Calculated properties

MgTaPd6 [P4/mmm], Cu at the Mg position, 1/4 substitution | DFT (r2SCAN) | DOS near E_F (about ±0.4 eV) 0.527 states/eV per atom
ScTiO [P4/nmm], neutral Sc vacancy, 24-atom host supercell | DFT (r2SCAN) | DOS near E_F (about ±0.4 eV) 0.641 states/eV per atom
VZn3Ga3 [R-3m], neutral vanadium self-interstitial, 28-atom host supercell | hybrid DFT (HSE06) | DOS near E_F (about ±0.4 eV) 0.259 states/eV per atom
NbRu2Al [Fm-3m], Si at the Al position, 1/8 substitution | optB88-vdW | DOS near E_F (about ±0.4 eV) 0.291 states/eV per atom
Y2MnPt3Ga4 [P-4m2], neutral Y vacancy, 30-atom host supercell | DFT (PBEsol) | DOS near E_F (about ±0.4 eV) 0.580 states/eV per atom | degree of spin polarisation around E_F -14.70 % | total spin moment per cell 8.425 μB | maximum local spin moment 3.041 μB
CaFe6Ge6 [P6/mmm], Mo at the Fe position, 1/18 substitution | hybrid DFT (HSE06) (remark: doubtful: the run may have ended in a false, metastable or unconverged electronic or spin state) | DOS near E_F (about ±0.4 eV) 0.239 states/eV per atom | degree of spin polarisation around E_F -1.67 % | total spin moment per cell 2.232 μB | maximum local spin moment 2.857 μB
Mg3Zn8Ga [Cm] | DFT (r2SCAN) | DOS near E_F (about ±0.4 eV) 0.265 states/eV per atom
Y3Sb2S [P-3m1], Sn substituting for Sb, 1 in 8 | DFT (PBEsol) | DOS near E_F (about ±0.4 eV) 0.308 states/eV per atom
Ti2NbRu6Al3 [C2/m], neutral Ti-on-Ru antisite defect (next to 4 Al, 1 Nb and 3 Ti), 24-atom host supercell | DFT (r2SCAN) | DOS near E_F (about ±0.4 eV) 0.483 states/eV per atom
HfZr3TiN5 [I4mm], O at the N position (next to 4 Hf and 2 Zr), 1/25 substitution | DFT (PBEsol) | DOS near E_F (about ±0.4 eV) 0.365 states/eV per atom
Sc6InGa [P4/mmm], neutral Sc vacancy (next to 4 In and 8 Sc), 32-atom cell | DFT (PBEsol) (remark: doubtful: the average over energy may be far from the value at the Fermi level itself, and can even change the other way) | DOS near E_F (about ±0.4 eV) 1.315 states/eV per atom
Pt7Cu5 [C2], Au substituting for Pt (site 3 of 5), 1 in 21 | r2SCAN+rVV10 | DOS near E_F (about ±0.4 eV) 0.822 states/eV per atom
1T-palladium ditelluride, Ge at the Pd position, 1/9 substitution | r2SCAN+D3(BJ)-ATM+SOC (remark: doubtful) | DOS near E_F (about ±0.4 eV) 0.435 states/eV per atom
Y3SnTe2 [C2/c] | r2SCAN+D3(BJ) | DOS near E_F (about ±0.4 eV) 0.308 states/eV per atom
Hf3Zr3NiSb2 [P31m] | DFT (r2SCAN) | DOS near E_F (about ±0.4 eV) 0.653 states/eV per atom
cobalt [Fm-3m], substitutional W, 1/27 substitution | DFT (r2SCAN) | DOS near E_F (about ±0.4 eV) 0.776 states/eV per atom | degree of spin polarisation around E_F -58.70 % | maximum local spin moment 1.963 μB